Q: What does DFT (PBEsol) give for Zr2HfSiO8 in I-42m, no. 121?
A: The lowest q = 0 optical phonon frequency ν_opt (minus sign if imaginary) is 126.8 cm-1, the relative permittivity εr (electronic contribution, averaged over directions) is 4.940, the orientationally averaged refractive index in the long-wavelength limit is 2.223 and the optical anisotropy Δn (ne − no) is -0.083.